Calculated properties

FeNbB (P-62m) by revPBE (remark: doubtful) => largest atomic spin magnetic moment 0.182 Bohr magnetons
NiCoSi4 (C2/m), -1.5% isotropic strain within the (010) plane by PET-OMAD-S (machine-learned potential) => volume per atom 12 Å³/atom
YCl3 (P6_3/m) by r²SCAN => CBM effective mass 1.26 m_e
Ni3Cu4 (I4/mmm) by MACE-MPA-0 (machine-learned potential) (remark: without LO-TO splitting) => maximum zone-center phonon frequency (no LO-TO splitting) 256 cm^-1
Mg2SSe (R-3m) by PBEsol => theoretical minimum direct band gap 2.699 eV
Cu2Mg (Fd-3m) by r²SCAN (remark: without LO-TO splitting) => maximum zone-center phonon frequency (no LO-TO splitting) 310 cm^-1
zinc-blende SiGe by PBEsol => bulk modulus K 81 GPa
In5P3Sb2 (Cm), +1.2% isotropic strain within the (001) plane by PBEsol => lattice parameter along the a axis 14.51 Å, lattice parameter b 4.390 Å, c-axis length 10.62 Å, crystal density 5.189 g/cm³, mean nearest-neighbour distance 2.611 Å, d_min(P–first shell) 2.545 Å
VAsO5 (P-1), +3% isotropic strain within the (001) plane by r²SCANh => theoretical band gap 2.3 eV
Ga3InTe4 (P3m1), uniaxial strain ∥ [1-100]: +1% by PBE0@PBE => theoretical band gap 1.3 eV
NbTaLi2S6 (Pmc2_1) by PBE => formation energy from the elements -1.0 eV atom⁻¹
SrCN2 (R-3m), fixed CaCN2 cell by PBEsol => theoretical minimum direct band gap 3.946 eV
CaBaF4 (R-3m) by PBEsol => theoretical band gap 6.4 eV
TaPb2AlO6 (Pmm2) by PBE (remark: doubtful) => CBM effective mass 0.45 m_e
Co4Fe9Mn3 (Pmmm), uniaxial strain ∥ [001]: -1.5% by PBE => DOS near E_F (about ±0.4 eV) 0.985 states/eV per atom, spin polarization around the Fermi energy 14.73 %, largest atomic spin magnetic moment 2.435 Bohr magnetons, E(ε) − E(0) 1.290 meV atom⁻¹, uniaxial tensile stress (negative in compression) -2.500 GPa
AgCuNiSn (F-43m), +1% biaxial strain in the (001) plane by PBE (remark: doubtful) => (001) out-of-plane strain -1.706 %
Ga5P4As (I-4m2) by SevenNet-0 (machine-learned potential) => volume per atom 21 Å³/atom
CsGeI3 (R3m), -0.5% biaxial strain in the (11-20) plane by PBEsol (remark: doubtful) => average high-frequency dielectric constant 8.191, static refractive index n(0) averaged over directions 2.862
cubic AlLaO3 (Pm-3m), uniaxial strain ∥ [110]: -1.5% by PBE0@PBE => theoretical band gap 5.7 eV [measured: unstrained AlLaO3 (perovskite): band gap = 5.6 eV (d-state bandgap)]
CdTiH3F3 (Pmmm), +2.4% uniaxial strain along [010] by SevenNet-0 (machine-learned potential) => E(ε) − E(0) 4.761 meV atom⁻¹, uniaxial tensile stress (negative in compression) 3.423 GPa
InN (P63/mmc) by rev-vdW-DF2 => formation energy from the elements 0.3 eV atom⁻¹ [measured: InN (P63mc): formation enthalpy = -4.8 kcal/mol (298 K)]
HfSi7C8 (Pm) by PET-OMAD-S (machine-learned potential) => modulus of rigidity (Hill average) 118.8 GPa, modulus of elasticity (Hill average) 297.2 GPa, Poisson's ratio (Hill) 0.250, v_L (polycrystal) 8.965 km/s, transverse sound velocity v_t of the polycrystalline aggregate 5.173 km/s, elastic-constant Debye temperature T_D 768.6 K
Al4CdO7 (C2/c) by r²SCAN => lattice parameter along the a axis 12.63 Å, lattice parameter b 8.864 Å, c-axis length 5.422 Å, crystal density 3.771 g/cm³, mean nearest-neighbour distance 1.791 Å, lattice parameter β (conventional cell) 105.4 °
Al3InO6 (R3) by SevenNet-0 (machine-learned potential) => modulus of rigidity (Hill average) 96.47 GPa, modulus of elasticity (Hill average) 248.3 GPa, elastic stiffness constant C11 362.8 GPa, elastic stiffness constant C12 152.4 GPa, elastic stiffness constant C13 104.9 GPa, elastic stiffness constant C33 313.3 GPa